Calculated properties

Compound & System & Theory & Remark & Product complex (PC) electronic energy relative to infinitely separated reactants [kJ mol⁻¹] \\
\hline
H$_{3}$O⁺-assisted HF attack on SiH(OH)$_{2}$–OSiH$_{3}$ (molecular model of hydrogen silsesquioxane) in water with cleavage of the Si–O bond & 3 further explicit waters, etchant at 1 mol/L, its parts already together, associative path & ωB97M-V/SMD//B3LYP-D4 & this method missed its lab check & -57.1 \\
Si-N bond breaking by acid hydrolysis (H$_{3}$O⁺ in water, Si3N4 cluster model Si(NHSiH$_{3}$)F$_{2}$-NHSiH$_{3}$) & 3 further explicit waters, etchant at 1 mol/L, associative path & ωB97M-V/SMD//B3LYP-D4 & this method missed its lab check & -123.0 \\
aqueous Ga(OH)$_{2}$(H$_{2}$O)-NHGa(OH)$_{2}$(H$_{2}$O) + HF$_{2}$⁻ reaction (Ga–N cleavage, GaN cluster model) & 3 further explicit waters, etchant at 1 mol/L, a path on which the metal first binds the new group & ωB97M-V/SMD//B3LYP-D4 & this method missed its lab check; includes the metal's uptake of water; the metal may hold too few waters; forms with a further bridge, which can be much lower, were left out & -119.4 \\
aqueous cleavage of the Sn-O bond of Sn(OH)3-OGa(OH)2(H2O) (a cluster model of an oxide of In, Ga, Zn or Sn, such as IGZO or ITO) by HF with H3O⁺ & 3 further explicit waters, etchant at 1 mol/L, its parts already together, a path on which the metal first binds the new group & ωB97M-V/SMD//B3LYP-D4 & this method missed its lab check; includes the metal's uptake of water; the metal may hold too few waters; forms with a further bridge, which can be much lower, were left out & -190.2 \\
aqueous cleavage of the Ge-Ge bond of Ge(GeH3)(OH)2-GeH3 (a cluster model of germanium) by water (helped by F⁻) & 3 further explicit waters, etchant at 1 mol/L, direct path with no adduct & ωB97M-V/SMD//B3LYP-D4 & this method missed its lab check & -55.2 \\
HF-induced splitting of SiF$_{3}$-GeH$_{3}$ (SiGe model cluster) at its Si–Ge bond under aqueous conditions & 3 further explicit waters, etchant at 1 mol/L, associative path & ωB97M-V/SMD//B3LYP-D4 & this method missed its lab check & -140.0 \\
Si–N bond cleavage by F⁻ in the silicon nitride cluster model Si(NH$_{2}$)$_{3}$-NHSi(NH$_{2}$)$_{3}$ in aqueous solution & 3 further explicit waters, etchant at 1 mol/L, associative path & ωB97M-V/SMD//B3LYP-D4 & this method missed its lab check & -23.8 \\
F⁻-assisted Si–O hydrolysis step in the aqueous etching of SiO$_{2}$ (modeled by the Si(OSiH$_{3}$)$_{2}$F-OSiH$_{3}$ cluster) & 3 further explicit waters, etchant at 1 mol/L, associative path & ωB97M-V/SMD//B3LYP-D4 & this method missed its lab check & -45.0 \\
aqueous cleavage of the Ge-O bond of Ge(OH)3-OSiH3 (a cluster model of SiGe's oxide) by acetic acid & 3 further explicit waters, etchant at 1 mol/L, associative path & ωB97M-V/SMD//B3LYP-D4 & this method missed its lab check & -29.4 \\
the aqueous cleavage of the B-O bond of B(OH)2-OSi(OH)3 (a cluster model of borosilicate glass) by H2O2 (keeping its O-O bond) & 3 further explicit waters, etchant at 1 mol/L, associative path & ωB97M-V/SMD//B3LYP-D4 & this method missed its lab check & -38.0 \\
aqueous cleavage of the Si-O bond of SiF2-O in the ring SiF2O(SiH2O)4 (a cluster model of SiO2) by HF with H3O⁺ & 3 further explicit waters, etchant at 1 mol/L, its parts already together, associative path & ωB97M-V/SMD//B3LYP-D4 & this method missed its lab check & -40.3 \\
the aqueous cleavage of the In-O bond of In(OH)2(H2O)-OZn(OH)(H2O)2 (a cluster model of an oxide of In, Ga, Zn or Sn, such as IGZO or ITO) by oxalic acid & 3 further explicit waters, etchant at 1 mol/L, a path on which the metal first binds the new group & ωB97M-V/SMD//B3LYP-D4 & this method missed its lab check; includes the metal's uptake of water; the metal may hold too few waters; forms with a further bridge, which can be much lower, were left out & -149.2 \\
aqueous Si(OSiH$_{3}$)$_{2}$F-OSiH$_{3}$ + HF$_{2}$⁻ reaction (Si–O cleavage, SiO$_{2}$ cluster model) & 3 further explicit waters, etchant at 1 mol/L, associative path & ωB97M-V/SMD//B3LYP-D4 & this method missed its lab check & -79.1 \\
hydrolytic cleavage of the silicon–germanium bond of the SiGe model compound Si(GeH$_{3}$)(OH)$_{2}$-GeH$_{3}$ by H2O in an aqueous medium & 3 further explicit waters, in pure water, associative path & ωB97M-V/SMD//B3LYP-D4 & this method missed its lab check & -125.1 \\
the aqueous cleavage of the Si-N bond of Si(NH2)3-N(CH3)2 (a cluster model of SiCN) by water (helped by H3PO4) & 3 further explicit waters, etchant at 1 mol/L, associative path & ωB97M-V/SMD//B3LYP-D4 & this method missed its lab check & -246.5 \\
acid hydrolysis of the Si–Cl bond in SiCl$_{2}$(OH)-Cl by aqueous H$_{3}$O⁺ & 3 further explicit waters, etchant at 1 mol/L, associative path & ωB97M-V/SMD//B3LYP-D4 & this method missed its lab check; probably too high, as the hydronium must stay beside the bond & -43.6 \\
solution-phase Si-Si bond oxidation of Si(SiH$_{3}$)(OH)$_{2}$-SiH$_{3}$ (Si cluster model, oxidizer: H$_{2}$O$_{2}$, solvent: water) & 3 further explicit waters, etchant at 1 mol/L, multistep oxidation & ωB97M-V/SMD//B3LYP-D4 & this method missed its lab check & -594.2 \\
aqueous cleavage of the Si-O bond of SiF3-OSi(CH3)3 (a cluster model of a silylated oxide or low-k film) by F⁻ & 3 further explicit waters, etchant at 1 mol/L, associative path & ωB97M-V/SMD//B3LYP-D4 & this method missed its lab check & -86.5 \\
breaking of the Si-N bond by HF$_{2}$⁻(aq) in SiN_x modeled as the cluster Si(NH$_{2}$)$_{2}$F-NHSiH$_{3}$ & 2 further explicit waters, etchant at 1 mol/L, associative path & ωB97M-V/SMD//B3LYP-D4 & this method missed its lab check & -121.8 \\
the aqueous cleavage of the Si-O bond of Si(NH2)2(OH)-OSiH3 (a cluster model of silicon oxynitride) by acid hydrolysis with H3O⁺ & 3 further explicit waters, etchant at 1 mol/L, associative path & ωB97M-V/SMD//B3LYP-D4 & this method missed its lab check & -143.1 \\
aqueous cleavage of the Si-O bond of Si(OH)2F-OSi(OH)3 (a cluster model of SiO2) by water (helped by acetic acid) & 3 further explicit waters, etchant at 1 mol/L, associative path & ωB97M-V/SMD//B3LYP-D4 & this method missed its lab check & -49.9 \\
Si–O bond breaking in Si(OH)$_{3}$-OTi(OH)$_{3}$ (a cluster representing titanium silicate) via H$_{3}$O⁺-assisted hydrolysis in water & 3 further explicit waters, etchant at 1 mol/L, associative path & ωB97M-V/SMD//B3LYP-D4 & this method missed its lab check; includes the metal's uptake of water; the metal may hold too few waters; forms with a further bridge, which can be much lower, were left out & -60.2 \\
aqueous-phase Si–O bond scission by H$_{3}$PO$_{4}$ + H$_{3}$O⁺ in the SiO$_{2}$ model cluster Si(OSiH$_{3}$)(OH)$_{2}$-OSiH$_{3}$ & 3 further explicit waters, etchant at 1 mol/L, its parts already together, associative path & ωB97M-V/SMD//B3LYP-D4 & this method missed its lab check & -36.1 \\
the aqueous cleavage of the Si-O bond of Si(OH)3-OSiH3 (a cluster model of SiO2) by water & 6 further explicit waters, in pure water, associative path & ωB97M-V/SMD//B3LYP-D4 & this method missed its lab check & -34.2 \\